{"formula": "NaSbBr2Cl2", "sg": "Pm, no. 6", "xc": "PBE0@PBE", "theoretical min. direct gap [eV]": 3.677}
{"formula": "zinc telluride", "case": "-2% (110) biaxial strain", "xc": "LDA", "theoretical min. direct gap [eV]": 1.389, "lab value": "unstrained ZnTe (cubic, F-43m): band gap = 2.26 eV (300 K)"}
{"formula": "ZrSiC2", "sg": "R3m, no. 160", "xc": "LDA", "theoretical min. direct gap [eV]": 0.963}
{"formula": "GeSiO4", "sg": "P63", "case": "at 3 GPa", "xc": "GW (G₀W₀@PBE)", "theoretical min. direct gap [eV]": 7.581}